First-principles data

Compound & Space group & System & Theory & Remark & Result \\
\hline
NaAgF$_2$ & P2$_1$/m & +2% strain applied along the [100] axis & PBEsol & doubtful & one-third of the trace of the high-frequency dielectric tensor 3.323; mean long-wavelength refractive index 1.823 \\
Rb$_2$LiIrI$_2$Br$_4$ & C2/m & - & LDA & doubtful & hole eff. mass (directional harmonic avg.) 2.252 m_e \\
SrLaPt$_2$Ga$_2$ & P$\bar{3}$m1 & - & LDA (VWN) & - & DOS near E$_F$ (about ±0.2 eV) 0.619 states/eV per atom \\
CsSnSb & P3m1 & - & PBEsol & - & cell volume per atom 39.7 Å^3/atom \\